Computed values

pristine W(110) compared with an amorphous Si$_{3}$N$_{4}$ surface carrying 4.3 NH$_{2}$ and 4.3 NH groups per nm², initial uptake of MoCl5 after the inhibitor hexafluoroacetylacetone (enol) (100 Pa; a full layer wherever it stays), 10 Pa precursor partial pressure / transition-state theory on r²SCAN+rVV10 (no better than guessing on published processes) (remark: this method missed its lab check on sticking probabilities; first steps on ideal surfaces, not a film's selectivity; one patch of a glass that a learned potential made; the slab has a lower form; this approach missed its lab check on selectivity; uptake on Si3N4 is rough; uptake on W(110) may be too high) / log10 of the uptake rate on W(110) over that on Si3N4 (250 °C) 11.2 / log10 of the uptake rate on W(110) over that on Si3N4 (400 °C) 9.9